{"formula": "hydrogen-passivated silicon (110) surface outside the reaction site", "case": "reaction Si2H6(g) → Si2H5* + H* (dissociative adsorption) at two top atoms that face each other across a trough (bare Si and bare Si), 1.25 nm² supercell", "xc": "r2SCAN+rVV10", "Si–Si distance for the bond formed in the reaction, in the product [Å]": 2.37, "H-Si internuclear distance across the new bond in the optimized product structure [Å]": 1.49}